Computed values

## Ge dangling bond with mixed back-bonding (two Si, one Ge) near SiO2-covered relaxed Si0.75Ge0.25(001), Si0.75Ge0.25 side of interface 1, d = 0.9 Å
r2SCAN results
remark: one site in one model; shallow levels aren't counted
stable charge state q at EF = EV (Si0.75Ge0.25): 0.00 e
stable charge q at the Si0.75Ge0.25 conduction-band edge Fermi level position: -1 e